Computed values

Q: What does LDA give for magnesium-doped wurtzite ZnO (33.3% of cation sites) ((0001) film, ε_xx = ε_yy = +3%, single SQS cell (Zn32Mg16O48)) (remark: not checked against measurements)?
A: The unit-cell dimension a is 3.301 Å and the lattice constant c is 4.917 Å.

Task: estimate the RPBE//rev-vdW-DF2 result for Mo(110): cyclo[CH2CH2CH2CH2CH2CH2]* → cyclo[CH2CH2CH2CH2CH2CH]* + H* (remark: not checked against measurements).
Answer: reaction energy at infinite separation of the adsorbed species -0.13 eV

Q: What does r2SCAN give for an O atom (bonded to 2 Ga and 1 Zn at 1.82 to 1.92 Å) in amorphous In-Ga-Zn-O (In:Ga:Zn = 1:1:4) (melt-quench model no. 2, without defects) (remark: such values missed their lab check; a learned potential made the glass)?
A: The ¹⁷O NMR quadrupolar coupling parameter C_Q is 4.64 MHz and the η (EFG) is 0.47.

Task: estimate the transition-state theory on rev-vdW-DF2//r²SCAN+rVV10 result for the reaction PhCOOH → C7H5O2* + H* (by C-H scission; PhCOOH = benzoic acid) on bare Ru(0001) (1.01 nm² cell, gas at 10 Pa) (remark: this method missed its lab check on sticking probabilities; assumes that the H is carried off; with estimated vibrations).
Answer: log10 of the net turnover frequency in s⁻¹ at 150 °C, neglecting competing reactions 4.2, log10 of the net turnover frequency in s⁻¹ at 250 °C, neglecting competing reactions 4.3, log10 of the net turnover frequency in s⁻¹ at 350 °C, neglecting competing reactions 4.3 and log10 of the net turnover frequency in s⁻¹ at 450 °C, neglecting competing reactions 4.2

Task: estimate the ωB97X-D3(BJ) result for gaseous Cu(OH)(Me-amd)⁺ (triplet, cation of: (N,N'-dimethylacetamidinato)(hydroxo)copper) (remark: a ground state's spin is unsure).
Answer: zero-point energy 3.906 eV

Task: estimate the r2SCAN result for an N vacancy near the interface of Al0.25Ga0.75N strained in-plane to the GaN(0001) lattice (3.6 Å inside GaN from its N-polar (000-1) interface with Al0.25Ga0.75N (interface 2), bonded to 4 Ga) (remark: one site in one model; the same calculation in HSE06 missed its lab check).
Answer: effective correlation energy U_eff at charge state +2 -0.05 eV, effective correlation energy U_eff at charge state +1 2.52 eV and effective correlation energy U_eff at charge state 0 0.16 eV

Task: estimate the B2GP-PLYP-D3(BJ)//ωB97X-D3(BJ) result for electron attachment to an isolated Bi(SH)3 molecule with dissociation into neutral Bi(SH)2 and the SH⁻ anion (remark: not checked against measurements).
Answer: thermochemical onset at 0 K 0.13 eV

Q: What does r²SCAN on r²SCAN+rVV10 geometries give for a free-standing (101) slab of tetragonal (P42/nmc) HfO2 with 5 cation layers (planes indexed using lattice constants 3.6, 3.6, 5.2 Å, after adsorption of 1 HF on each face of the 45 Å² cell) (remark: not checked against measurements)?
A: The surface energy (mean of both faces, relative to the crystal and free HF at 0 K) is 0.46 J m-2, the excess energy over the bulk monoclinic (P21/c) polymorph and free HF molecules at 0 K is 274.9 meV per cation, the bulk energy of the parent phase with respect to monoclinic P21/c bulk is 147.5 meV per cation and the total-energy change on adsorption per HF added to the pristine slab (negative if stabilizing) is -2.397 eV.

Task: estimate the ωB97M-V/SMD//B3LYP-D4 with 12 explicit outer waters result for aqueous [Si(C3H4O3)(OH)3]⁻ (trigonal bipyramidal, singlet, ligand bound by 1 alcohol O and 1 carboxyl O; ligand, in any protonation state: L-lactate).
Answer: sum of IAO charges on the outer-shell water molecules -0.27 e

Q: What does PBE0-D3(BJ)//ωB97X-D3(BJ) give for the electron-induced fragmentation of a free Rh(NO) molecule into a singly charged rhodium cation, neutral NO and 2 outgoing electrons (remark: not checked against measurements; an atom's spin-orbit lowering may be too small)?
A: The thermochemical onset at 0 K is 9.95 eV.

Task: estimate the rev-vdW-DF2 result for Sc(C2H4)Cl2* → ScCl2* + C2H4* on Al/Sc-terminated Al3Sc(111).
Answer: transition-state Sc–C bond length for the bond being broken 3.10 Å, magnitude of the imaginary frequency at the transition state in the rigid-slab approximation 62 cm^-1, net Bader charge of the adsorbate at the transition state -0.23 e and zero-point energy correction to the forward activation energy 0.01 eV

Task: estimate the r²SCAN ΔSCF on r²SCAN+rVV10 geometries result for a Si atom (in SiH; bonded to H, and to O and 2 Ir of the surface) of reacted SiH2 (split into SiH (on Ir and O) and H (on Ir)) on Ir(111) with one fcc-bound O atom per four top-layer Ir atoms (2×2 periodicity) (θ = 0.98 nm⁻²) (remark: not checked against measurements; other products may be lower).
Answer: Si 2p3/2 chemical shift from silicon bonded to 2 H in the free SiH2 molecule, vacuum-referenced by adding the adsorbate-free surface's work function -2.81 eV, silicon 2p3/2 chemical shift (initial-state part, relative to silicon bonded to 2 H in SiH2 vapour, after adding the work function of the surface without adsorbates) 0.97 eV and core-hole screening part of ΔE_B(Si 2p3/2) relative to Si coordinated by 2 H in SiH2(g), with the adsorbate-free work function Φ added -3.78 eV

Task: estimate the transition-state theory on r²SCAN+rVV10 result for the reaction [C4H9S]* + MoCl5 → Cl* + [C4H9S]MoCl4 at a full inhibitor layer of butanethiol (bound by BuSH + OH* → C4H9S* + H2O; 4.1 per nm²), less one molecule per cell, on amorphous MoO3 with 4.1 OH per nm² (a model of molybdenum's native oxide) (1.46 nm² cell, gas at 10 Pa) (remark: not checked against measurements; one patch of a glass that a learned potential made; with estimated vibrations).
Answer: log10(A / s⁻¹) for the reaction from the adsorbed state at 400 °C 13.2 and decadic logarithm of the rate coefficient in s⁻¹ for reaction out of the adsorbed state at 400 °C 7.8

Task: estimate the ωB97M-V/SMD//B3LYP-D4 result for the second transition state in the aqueous cleavage of the Si-C bond of Si(OH)3-CH2SiH3 (a cluster model of SiC or SiCO) by HF2⁻ (2 further explicit waters, etchant at 1 mol/L, associative path; at this point: Si-C breaks and H transfer).
Answer: Wiberg bond index of the Si–C bond to the leaving group 0.13, intrinsic atomic orbital partial charge on the central silicon atom 1.96 e and q_IAO(leaving C) -1.23 e

Task: estimate the HSE06 on r²SCAN geometries result for an O atom (bonded to 1 In, 1 Ga and 1 Zn; 2.65 Å from the defect) at an O vacancy holding two H (charge +2; as one H on metal and a hydroxyl; the missing O was bonded to 2 Ga and 1 Zn; nearest metals Ga at 2.0 Å, Zn at 2.1 Å, Ga at 2.5 Å, Ga at 3.1 Å and In at 3.4 Å) in InGaZnO4 with an amorphous structure (remark: such values missed their lab check; a learned potential made the glass).
Answer: ¹⁷O NMR quadrupolar coupling parameter C_Q 5.13 MHz

Task: estimate the PBEsol on HSE06 geometries result for an O vacancy (charge +2; 0.3 Å into the amorphous HfO2 from the interface; nearest its centre are O at 1.5 Å, Hf at 2.0 Å and Si at 2.1 Å) in a stack of bilayer of a-HfO2 on top of a-SiO2 (remark: atoms' shifts narrowly missed their lab check; one small model of the interface; includes a wider rearrangement of the stack; atoms move off their sites).
Answer: initial-state O 1s binding energy shift due to the defect, for a single atom 1.5 Å from the defect centre 3.04 eV, initial-state Hf 4f binding energy shift due to the defect, for a single atom 2.0 Å from the defect centre 1.11 eV, initial-state Si 2p binding energy shift due to the defect, for a single atom 2.1 Å from the defect centre 1.66 eV, initial-state O 1s binding energy shift due to the defect, for a single atom 2.4 Å from the defect centre 0.91 eV, initial-state O 1s binding energy shift due to the defect, for a single atom 2.6 Å from the defect centre 0.94 eV and initial-state O 1s binding energy shift due to the defect, for a single atom 2.7 Å from the defect centre 1.04 eV

Task: estimate the rev-vdW-DF2//r²SCAN+rVV10 result for the reaction O-H* + Cu(acac)2 → O-Cu(acac)* + Hacac (first ligand exchange) on α-cristobalite SiO2(101) with 4.9 single Si-OH groups per nm² (cell cross-section 1.63 nm² parallel to the surface) (remark: not checked against measurements).
Answer: precursor-state adsorption energy before reaction (negative = bound) -1.28 eV, reaction energy ΔE, separated reactants → separated products 0.13 eV, reaction energy for the lowest-energy site found, between separated reactants and separated products 0.06 eV, energy of reaction from isolated reactants to adsorbed products, before any product desorbs -0.89 eV and desorption energy of the gas-phase product 1.02 eV

Task: estimate the r2SCAN result for the Ru_{Ir} defect in IrO2 (iridium oxide) (space group No. 136).
Answer: Bader charge on Ru 1.82 e, local magnetic moment on Ru 0.5 μ_B, defect relaxation volume -0.6 Å³ and d_min(Ru-O) 1.95 Å

Task: estimate the PBEsol result for N at the coincidence interface of Mo(110) with N-terminated WC-type TaN(0001) (one solute atom per 1.05 nm², matched at 15:14 surface cells, rotated by 0.4°, TaN strained by 1.4% and -0.7%) (remark: not checked against measurements; an idealized interface, with no sites tried inside the TaN).
Answer: segregation energy from interstitial solution in bulk molybdenum to the energetically most favourable site (negative if bound) -2.02 eV

Q: What does r2SCAN give for a Zn atom (bonded to 4 O; 3.82 Å from the defect) at an O vacancy holding one H (charge +1; as H on metal; the missing O was bonded to 1 In, 2 Ga and 1 Zn; nearest metals Ga at 1.8 Å, Zn at 2.0 Å, Ga at 2.3 Å, In at 2.6 Å and In at 3.3 Å) in amorphous In-Ga-Zn-O (In:Ga:Zn = 2:1:3) (remark: not checked against measurements; a learned potential made the glass; without the cell's charged background, about 0.2 eV higher per unit of positive charge; with the core hole its sign may differ)?
A: The initial-state contribution to the Zn 1s binding energy shift from the average over Zn atoms in the defect-free film is 0.17 eV and the initial-state Zn 1s core-level binding energy shift relative to the same atom in the defect-free structure is -0.14 eV.

Task: estimate the PBEsol on r²SCAN+rVV10 geometries result for the wurtzite phase of bulk Al0.67Sc0.33N (ordered alloy with zigzag chains of the rarer cation, at -2% biaxial strain in its (0001) plane) (remark: not checked against measurements).
Answer: optical permittivity normal to (0001) 5.62

Q: What does r²SCAN+rVV10 give for Ti(OMe)4 adsorbed on bare anatase TiO2(101) (coverage 0.86 per nm², intact)?
A: The shortest bond length between an Ti atom of the adsorbate and an O atom of the surface is 2.10 Å, the shortest bond length between an O atom of the adsorbate and an Ti atom of the surface is 2.04 Å, the largest Ti-O bond length change upon adsorption is 0.151 Å and the largest C-O bond length change upon adsorption is 0.021 Å.

Q: What does DD-r²SCAN + one-dimensional multiphonon theory with HSE06 coupling give for the Sb_{Al} defect in sapphire (Al2O3) (net magnetization 1 μB (q = +1), 0 μB (q = 0)) (remark: one charge is never the lowest (negative U); other routes probably dominate; such values missed their lab check badly, and real capture can be far faster)?
A: The direct NMP electron capture cross section, 300 K, charge state +1 is 1.4e-24 cm².

Q: What does LAK on r²SCAN geometries give for a Zn atom (bonded to 5 O at 1.96 to 2.32 Å) in amorphous In-Ga-Zn oxide (In:Ga:Zn = 3:1:2) (defect-free, quenched sample 7) (remark: such values missed their lab check; a learned potential made the glass)?
A: The ⁶⁷Zn C_Q is -16.9 MHz.